Computed values

HSEsol predicts that NaLiZnO₂ (space group P3m1, trigonal) (-2.4% uniaxial strain along [0001]) has a computed minimum direct band gap of 3.312 eV and a harmonic average of the effective mass of holes over crystal directions of 1.116 m_e.
PBEsol predicts that Y₆ScGaN₈ (space group P2/m, monoclinic) (-1.5% biaxial strain in the (001) plane) has a computed minimum direct band gap of 0.222 eV.